Simulation summary

| compound | symmetry | system | method | remark | result |
|---|---|---|---|---|---|
| MgCd3ZnTe5 | Cm | - | GGA-PBEsol | - | lattice constant a 7.830 Å; lattice constant b 4.521 Å; lattice constant c 18.69 Å |
| (11-20) In2AlP3 surface | P3m1, trigonal | 6.2 Å film | PBEsol+D3 | - | theoretical band gap 0.7 eV |
| (11-20) wurtzite BeTe surface | P63mc, hexagonal | 12.0 Å film | GGA-PBEsol | - | ionization potential 5.4 eV |
| InLiO | P4/mmm, tetragonal | O-site N, 1 in 8 | GGA-PBEsol | - | density of states within about 0.4 eV of the Fermi level 0.215 states/eV per atom |
| ScGe2SbS5 | P3m1 | sheet, 1 layer | HSE | doubtful | electron affinity 5.4 eV |
| (0001) rhombohedral Sb surface | - | 11.0 Å film | GGA-PBEsol | doubtful: the k-mesh, or the interpolation on it, may be too coarse | density of states within about 0.2 eV of the Fermi level 0.075 states/eV per atom |
| Ga2AlInO6 | R3, rhombohedral | - | GGA-PBE | - | lattice constant a 5.132 Å; lattice constant c 13.82 Å |
| Mo4Te7Se | - | 2D sheet | Stillinger-Weber (force field) | doubtful: the cell and its end members may not have kept one structure | energy of mixing from MoSe2 and MoTe2 as such sheets 8.745 meV/atom |
| β-BaZn2As2 | - | As-site P, 1 in 10 | vdW-DF | doubtful: it includes the strain energy of another functional's geometry | substitution energy -0.2 eV |
| PtPdSi2 | P21/m, monoclinic | Si-site As (site 1 of 2), under -3% of biaxial strain in the (010) plane (on the ordered crystal's own axes), 1 in 16 | GGA-PBEsol | - | substitution energy 1.0 eV |
| GeHfSiN4 | P21/m | - | HSE | - | theoretical band gap 3.4 eV |
| SnGe3O8 | C2 | - | GGA-PBEsol | - | mean distance from Ge to its 4 nearest neighbours 1.759 Å |
| MnCoSb4 | P2/m | (110) surface, 5.7 Å film | GGA-PBEsol | - | mean distance to the nearest neighbour 2.387 Å; distance between the film's outermost nuclei 3.589 Å; shortest distance between two atoms 1.942 Å |
| Ti5C2N3 | C2/m, monoclinic | - | r²SCAN | - | energy of formation -1.6 eV per atom |
| (110) CuAu-type LiBi surface | - | 4.7 Å film | AM05 | doubtful | surface energy 0.5 J/m² |
| HfSTe | P3m1 | P substituting for S, 1 in 9 | LDA | - | density of states within about 0.4 eV of the Fermi level 0.159 states/eV per atom |